{"compound": "Ba4In2Te2Se5", "space_group": "P4/mbm", "system": "Se on Te's site", "method": "r²SCAN+rVV10 with HSE06 band edges", "remark": "further charges may be stable", "(+/0) level relative to the valence band maximum [eV]": 0.14, "(+/0) level's depth below the conduction band minimum [eV]": 2.52}
{"compound": "K3Na2SnP3", "space_group": "Cmce", "system": "Ni on Sn's site", "method": "HSE06", "(2+/+) level relative to the valence band maximum [eV]": 0.42, "(2+/+) level's depth below the conduction band minimum [eV]": 1.40, "(+/-) level relative to the valence band maximum [eV]": 0.89, "(+/-) level's depth below the conduction band minimum [eV]": 0.93, "(-/2-) level relative to the valence band maximum [eV]": 1.53, "(-/2-) level's depth below the conduction band minimum [eV]": 0.30}
{"compound": "ordered PbZr0.5Ti0.5O3", "space_group": "R3m", "system": "tungsten on the lead site, position 3a, x/a = 0, y/b = 0, z/c = 0.5", "method": "HSE06", "(4+/3+) level relative to the valence band maximum [eV]": 2.34, "(4+/3+) level's depth below the conduction band minimum [eV]": 1.56, "(3+/2+) level relative to the valence band maximum [eV]": 3.11, "(3+/2+) level's depth below the conduction band minimum [eV]": 0.80}
{"compound": "β-lead(II) oxide", "space_group": "Pbcm", "system": "carbon on the oxygen site", "method": "r²SCAN+rVV10 with HSE06 band edges", "(4+/3+) level relative to the valence band maximum [eV]": 0.58, "(4+/3+) level's depth below the conduction band minimum [eV]": 2.38, "(-/2-) level relative to the valence band maximum [eV]": 2.02, "(-/2-) level's depth below the conduction band minimum [eV]": 0.93}
{"compound": "zinc oxide", "system": "sulfur–lithium defect pair (S_O–Li_Zn)", "method": "HSE06", "remark": "Li_Zn–S_O(+3) has rearranged away from the named sites; Li_Zn–S_O(+3) may not be converged", "(3+/+) level relative to the valence band maximum [eV]": 0.58, "(3+/+) level's depth below the conduction band minimum [eV]": 1.95}
{"compound": "NaCa2IO6", "space_group": "P21/c", "system": "nitrogen on the oxygen site, site multiplicity 4, Wyckoff letter e, coordinates 0.18 0.17 0.45", "method": "HSE06", "(+/0) level relative to the valence band maximum [eV]": 1.39, "(+/0) level's depth below the conduction band minimum [eV]": 3.50, "(0/-) level relative to the valence band maximum [eV]": 2.61, "(0/-) level's depth below the conduction band minimum [eV]": 2.28}
{"compound": "CsAsSe2", "space_group": "Pbca", "system": "selenium interstitial", "method": "r²SCAN+rVV10 with HSE06 band edges", "remark": "further charges may be stable", "(0/2-) level relative to the valence band maximum [eV]": 1.37, "(0/2-) level's depth below the conduction band minimum [eV]": 0.63}
{"compound": "Bi4(P2Se6)3", "space_group": "P-1", "system": "nitrogen on the selenium site, lattice site 2i, frac. coords [0.3, 0.19, 0.24]", "method": "r²SCAN+rVV10 with HSE06 band edges", "remark": "further charges may be stable", "(0/-) level relative to the valence band maximum [eV]": 0.33, "(0/-) level's depth below the conduction band minimum [eV]": 1.72}
{"compound": "CaHfTi2O7", "space_group": "P-1", "system": "lithium on the calcium site, lattice site 2i, frac. coords [0.0, 0.25, 0.01]", "method": "HSE06", "(2+/+) level relative to the valence band maximum [eV]": 1.08, "(2+/+) level's depth below the conduction band minimum [eV]": 3.55, "(+/-) level relative to the valence band maximum [eV]": 1.29, "(+/-) level's depth below the conduction band minimum [eV]": 3.34}
{"compound": "Ba2MgGa2P4", "space_group": "C2/m", "system": "zinc on the gallium site", "method": "HSE06", "(+/-) level relative to the valence band maximum [eV]": 0.56, "(+/-) level's depth below the conduction band minimum [eV]": 0.36}
{"compound": "4H-SiC", "space_group": "P63mc", "system": "interstitial C", "method": "HSE06", "(-/2-) level relative to the valence band maximum [eV]": 2.75, "(-/2-) level's depth below the conduction band minimum [eV]": 0.39}
{"compound": "chalcopyrite CuBS2", "system": "sulfur vacancy defect", "method": "r²SCAN with HSE06 band edges", "remark": "further charges may be stable", "(2+/0) level relative to the valence band maximum [eV]": 0.77, "(2+/0) level's depth below the conduction band minimum [eV]": 1.99, "(0/-) level relative to the valence band maximum [eV]": 1.56, "(0/-) level's depth below the conduction band minimum [eV]": 1.20, "(-/2-) level relative to the valence band maximum [eV]": 2.29, "(-/2-) level's depth below the conduction band minimum [eV]": 0.47}